First-principles data

Calculations on Zn5In2S8 [I-4m2] (ε_[110] = -1.6%, uniaxial) with r²SCAN yield a V/N of 21.5 Å^3/atom. With GGA-PBEsol, we obtain for Co3AlCu3 [Imm2] a density of electronic states g(E) within roughly 0.2 eV on either side of the Fermi level of 0.843 states/eV per atom, a spin polarisation near the Fermi level of -54.84 % and a maximum local spin moment of 1.554 μ_B. With GGA-PBEsol, we obtain for LaZn2GaAl [Imm2] a V/N of 19.2 Å^3/atom. With rev-vdW-DF2, we obtain for ordered In0.75Ga0.25Te0.25Se0.75 [R3m] (ε_[11-20] = -0.8%, uniaxial) a V/N of 29.9 Å^3/atom. With MACE-MPA-0 (machine-learned potential), we obtain for Ag2Te3 [Fdd2] a lowest zone-center optical phonon frequency (negative if imaginary) of 15.52 cm-1. Calculations on TiCl2 [Fmm2] (-0.5% equibiaxial strain in (010)) with HSE06+D3 yield a calculated direct band gap of 1.688 eV, an E_strained − E_unstrained of 0.864 meV atom⁻¹ and a mean in-plane stress (negative in compression) of -0.937 GPa. Calculations on CoNi2Pd [P4/mmm] (-1% biaxial strain in the (001) plane) with PBEsol+SOC yield a magnetization M of 0.81 Bohr magnetons per atom. With HSE, we obtain for Pd8Ge [I4/mmm] a calculated band gap of 0.00 eV. Measurements on Cd0.75Hg0.25Te (alloy, F-43m) find an optical gap of 1.15 eV (film, electrodeposited as x = 0.72, annealed at 300 C with Hg loss, optical absorption). Calculations on ordered Cd0.75Hg0.25Te [Fmm2] (ε_[110] = +1.5%, uniaxial) with evGW0@r2SCAN yield a calculated band gap of 1.05 eV. With vdW-DF-C09, we obtain for CaHgGe [P63mc] (remark: doubtful: it includes the strain energy of another functional's geometry) a heat of formation of -0.71 eV per atom. Calculations on NbVF6 [Fm-3m] with PBEsol+DMFT (remark: not the ground state) yield a calculated band gap of 1.12 eV. Calculations on Hf3VS2Se6 [P3m1] with LDA yield a magnetization M of 0.09 Bohr magnetons per atom.